First-principles data

Calculations on Cl8 I3 Sb1 [P-1] with r²SCAN+rVV10 yield a net magnetization of 0.00 μ_B/atom.
Calculations on Ba1 O8 Tl4 V2 [R-3m] with r²SCAN+rVV10 yield a net magnetization of 0.00 μ_B/atom.
Calculations on Ba(N3)I [P21/m] with r2SCAN yield a net magnetization of 0.00 μ_B/atom.
Calculations on ordered Ba0.5Ca0.5Si2 [P-3m1] with r2SCAN yield a net magnetization of 0.00 μ_B/atom.
Calculations on CaAuSi [P63/mmc] with r2SCAN yield a net magnetization of 0.10 μ_B/atom.
With r²SCAN+rVV10, we obtain for B1 C1 Sc1 [Cmcm] a net magnetization of 0.00 μ_B/atom.
Calculations on Ag1 Cu1 Lu2 Te4 [P2/m] with r²SCAN+rVV10 yield a net magnetization of 0.00 μ_B/atom.
With r2SCAN, we obtain for Heusler alloy Ru2TiGe a net magnetization of 0.00 μ_B/atom.
With r2SCAN, we obtain for Li2InSn4 [P4/mbm] a net magnetization of 0.00 μ_B/atom.
Calculations on Se4 Sn1 Ta2 [R-3m] with r²SCAN+rVV10 yield a net magnetization of 0.00 μ_B/atom.
With r2SCAN, we obtain for Ca2 Rh1 Sr1 [Pnma] a net magnetization of 0.00 μ_B/atom.
With r2SCAN, we obtain for ilmenite iron titanium trioxide a net magnetization of 0.80 μ_B/atom.